Task: estimate the PBEsol result for NaSr$_{2}$InI$_{4}$Br$_{2}$ [#1].
Answer: static k value 9

Q: What does MACE-MPA-0 (machine-learned potential) give for RuCuO3 [Pmmm]?
A: The formation energy per atom is -0.8 eV/atom.

Q: What does TPSSh give for KCdGaTe$_{3}$ [#1]?
A: The calculated direct band gap is 1.114 eV.

Task: estimate the DSH result for B2AsSb [P-4m2] (+1.5% shear strain between [100] and [001]).
Answer: calculated E$_{gap}$ 1.4 eV

Task: estimate the HSE06 result for Al$_{2}$PBi [#122].
Answer: calculated direct band gap 1.474 eV

Task: estimate the r²SCAN+rVV10 result for WMo3Te8 [Imm2] (+3% biaxial strain in the (010) plane).
Answer: volume 27 A^3/atom

Q: What does PET-OMat-S (machine-learned potential) give for BeZnSnPbBi4 [I-4]?
A: The Voigt–Reuss–Hill shear modulus is 15.24 GPa, the Hill-averaged Young's modulus is 39.86 GPa, the single-crystal elastic constant C11 is 46.60 GPa, the single-crystal elastic constant C12 is 28.53 GPa, the single-crystal elastic constant C13 is 28.04 GPa and the single-crystal elastic constant C33 is 48.85 GPa.

Q: What does HSE06+BSE give for Ag$_{2}$VAsO$_{6}$ [#2]?
A: The binding energy of the lowest Q = 0 exciton is 0.601 eV and the optical gap (lowest bright exciton) is 2.339 eV.

Q: What does PET-OMat-S (machine-learned potential) give for SrCaNI [#187]?
A: The Voigt–Reuss–Hill shear modulus is 26.97 GPa, the Hill-averaged Young's modulus is 67.47 GPa, the single-crystal elastic constant C11 is 89.78 GPa, the single-crystal elastic constant C12 is 32.48 GPa, the single-crystal elastic constant C13 is 19.54 GPa and the single-crystal elastic constant C33 is 84.76 GPa.

Q: What does HSEsol+SOC give for SnSi2Ge3N8 [Pm]?
A: The calculated E$_{gap}$ is 3.9 eV.

Task: estimate the rev-vdW-DF2 result for CdZnSSe [#187].
Answer: formation energy per atom -0.5 eV/atom

Task: estimate the r2SCAN result for Ta5VN6 [P-6] (remark: doubtful).
Answer: resistivity ρ at 300 K 38 μΩ cm

Q: What does HSE06 give for Pb4Ge3Sn [R3m]?
A: The calculated E$_{gap}$ is 0.0 eV.

Q: What does r²SCAN0 give for HfTa2WO10 [P4mm]?
A: The calculated E$_{gap}$ is 4.1 eV.

Task: estimate the WC result for In2NbVO8 [P2].
Answer: conduction-band effective mass 2.22 m₀

Task: estimate the PET-OMAD-S (machine-learned potential) result for InGa$_{4}$Sb$_{5}$ [#160] (at 6 GPa).
Answer: softest optical mode frequency at q = 0 (negative if unstable) 17.51 cm⁻¹